First-principles data

We ran DFT-PBEsol on Pb₃SnHgTe₅ (space group R3m, rhombohedral) and found that its average volume per atom is 31.6 Å³ per atom.
We ran DFT-r2SCAN on Cd₇Se₆Te (space group C2/m, monoclinic) and found that its E_f is -0.60 eV atom⁻¹.